Simulation summary

TM run on MoSi (P2₁3, No. 198) finished: density of electronic states g(E) within roughly 0.2 eV on either side of the Fermi level = 0.667 states/eV per atom
PET-OMat-S (machine-learned potential) run on NiPtFe₃Mn₃ (P4mm, No. 99) finished: Voigt–Reuss–Hill shear modulus = 76.34 GPa, Hill-averaged Young's modulus = 164.3 GPa, single-crystal elastic constant C11 = 113.9 GPa, single-crystal elastic constant C12 = 32.82 GPa, single-crystal elastic constant C13 = 41.22 GPa, single-crystal elastic constant C33 = 124.0 GPa